{"compound": "clean m-HfO2(001)", "system": "etch step SOCl2(g) → Cl (on 2 Hf) + SOCl (on 2 Hf and 1 O) (SOCl2 breaking its S-Cl bond), A = 1.06 nm² per surface cell", "method": "r2SCAN+rVV10", "remark": "the surface is metastable, as it has a lower form", "zero-point correction to the adsorption energy before reaction [eV]": 0.04, "zero-point correction to the reaction energy (from the separated reactants to the product) [eV]": 0.07}
{"compound": "TiP-type ZrAs", "space_group": "P63/mmc", "system": "r2SCAN structure", "method": "r2SCAN + Boltzmann transport with a constant mean free path", "remark": "this method missed its lab check", "ordinary weak-field Hall coefficient at 295 K (negative if electron-like) (field along a) [×10⁻¹⁰ m³/C]": -11.6, "ordinary weak-field Hall coefficient at 295 K (negative if electron-like) (field along c) [×10⁻¹⁰ m³/C]": -6.01, "ordinary weak-field Hall coefficient at 295 K (negative if electron-like) (averaged over directions) [×10⁻¹⁰ m³/C]": -9.73}
{"compound": "bare TiN(100) surface", "system": "reaction WCl5 → WCl4* + Cl* at a full inhibitor layer of aniline (bound by aniline → C6H6N* + ½ H2; 4.5 per nm²), less one molecule per cell,, slab cell with a surface area of 1.78 nm²", "method": "rev-vdW-DF2//r2SCAN+rVV10", "remark": "not checked against measurements", "reaction energy (from the separated reactants to the adsorbed products) [eV]": -3.68}
{"compound": "bare TiC(100) surface", "system": "H2 adsorbed, slab cell with a surface area of 1.21 nm²", "method": "RPBE//r2SCAN+rVV10", "remark": "not checked against measurements", "molecular adsorption energy (negative if bound) [eV]": 0.07}
{"compound": "the gas-phase reaction Al(CH3CH(CH3)O)(CH3)2 + Si(OH)(CH3)(OSiH3)2 → Al(OSi(CH3)(OSiH3)2)(CH3CH(CH3)O)(CH3) + CH4", "system": "second reactant: a molecular model of a silanol beside a methyl; surface modeled: a low-k organosilicate", "method": "ωB97X-D3(BJ)", "H-C distance (new bond in the second product) [Å]": 1.10, "H-C Mayer bond order (new bond in the second product)": 1.00}
{"compound": "diamond cubic Si", "system": "O interstitial (O_i), charge 0, C2 symmetry, local vibrational mode: the 2nd highest of 2, mostly of atoms other than the defect's O", "method": "r²SCAN", "harmonic wavenumber [cm-1]": 622, "harmonic wavenumber (64-site cell, one k-point) [cm-1]": 628}
{"compound": "Ir(cyclo[CCHCHCHCH])(C2H4)2 adsorbed on Al/Ir-terminated IrAl(110)", "method": "rev-vdW-DF2", "net Bader charge on the adsorbate [e]": -1.54, "work function change on adsorption (one adsorbate per 1.79 nm²) [eV]": -0.74, "highest harmonic wavenumber of the adsorbate [cm-1]": 3130}
{"compound": "hydrolysis of the Si–C bond of SiF3-CH3 (a low-k organosilicate cluster model) in aqueous solution", "system": "1 further explicit water, in pure water, associative path", "method": "LC-ωPBE-D3(BJ)/SMD//B3LYP-D4", "remark": "this method missed its lab check; the change with temperature is unreliable; a lower path may exist", "log10 of the Eyring rate per bond in s⁻¹ (80 °C, in pure water)": -15.0, "log10 of the Eyring rate per bond in s⁻¹ (160 °C, in pure water)": -11.3}
{"compound": "CH3CC(ads) on Ti5Si3(0001) with Si/Ti termination", "method": "rev-vdW-DF2", "remark": "this method missed its lab check; the program warned about an electronic state", "formation energy (against CH4(g) and H2(g)) [eV]": 1.34}
{"compound": "wurtzite AlN with Be on 12.5% of the cation sites and Ti on 12.5% of the cation sites", "system": "stress-free, one quasi-random Al36Be6Ti6N48 cell, single domain", "method": "PBEsol", "remark": "the same calculation in r2SCAN+rVV10 missed its lab check", "piezoelectric constant d33 [pm/V]": 13.5, "piezoelectric constant d31 [pm/V]": -4.7, "piezoelectric constant d15 [pm/V]": -2.1, "piezoelectric constant d33,f of a clamped film (along c) [pm/V]": 8.98}
{"compound": "Cu", "space_group": "Fm-3m", "system": "N-S pair (interstitial N and S on Cu's site), 108-site supercell, 2.74 Å apart, sharing no host neighbours, N beside 5 Cu", "method": "RPBE on rescaled r2SCAN geometries", "remark": "not checked against measurements", "binding energy (positive if they attract) [eV]": -0.138}
{"compound": "the gas-phase reaction Zr(OMe)3(OEt) → Zr(OMe)3 + OEt", "method": "a collision-limit estimate on PBE0-D3(BJ)", "remark": "not checked against measurements", "log10 of an upper bound on the high-pressure rate constant in s⁻¹ (200 °C)": -29.4, "log10 of an upper bound on the high-pressure rate constant in s⁻¹ (300 °C)": -20.7, "log10 of an upper bound on the high-pressure rate constant in s⁻¹ (400 °C)": -14.6}
{"compound": "Al5W (10-10)", "space_group": "P6_322, no. 182", "system": "outer planes as cut: Al3W/Al3W/Al4/AlW at depths of 0.0/1.4/2.8/4.2 Å", "method": "rev-vdW-DF2", "remark": "not checked against measurements", "surface energy (at mid-range chemical potentials) [J/m2]": 2.09, "surface energy (Al-poor limit) [J/m2]": 2.04, "surface energy (Al-rich limit) [J/m2]": 2.14}
{"compound": "decomposition of adsorbed SiHOH to adsorbed SiOH and adsorbed H on the silicon-terminated (10-11) face of hexagonal MoSi2", "method": "harmonic transition-state theory on RPBE//rev-vdW-DF2", "remark": "the saddle has no imaginary mode on a rigid slab", "log10 of the forward rate constant in s⁻¹ (200 °C)": 12.8, "log10 of the forward rate constant in s⁻¹ (300 °C)": 13.0, "log10 of the forward rate constant in s⁻¹ (400 °C)": 13.1, "log10 of the backward rate constant in s⁻¹ (300 °C, per site at unit coverages)": 8.5}
{"compound": "decomposition of adsorbed Mo(NH)F2 to adsorbed MoF2 and NH over the Mo/N-terminated (001) surface of β-Mo2N", "method": "harmonic transition-state theory on optB88-vdW//rev-vdW-DF2", "remark": "the same calculation in rev-vdW-DF2 missed its lab check on barriers", "log10 of the forward rate constant in s⁻¹ (200 °C)": 1.3, "log10 of the forward rate constant in s⁻¹ (300 °C)": 3.5, "log10 of the forward rate constant in s⁻¹ (400 °C)": 5.0, "log10 of the backward rate constant in s⁻¹ (300 °C, per site at unit coverages)": 4.2}
{"compound": "anatase polymorph of TiO2", "system": "(112) epilayer, biaxial strain +0.5%, SG C2/c, parent anatase axes, a ≤ b", "method": "r2SCAN+rVV10", "remark": "this method missed its lab check; r2SCAN+rVV10 missed a lab check of how strain shifts anatase's soft mode", "soft-mode frequency along a [cm-1]": 236, "soft-mode frequency along b [cm-1]": 236, "soft-mode frequency along c [cm-1]": 337, "soft-mode share of the ionic permittivity along a": 0.43, "soft-mode share of the ionic permittivity along b": 0.43, "soft-mode share of the ionic permittivity along c": 1}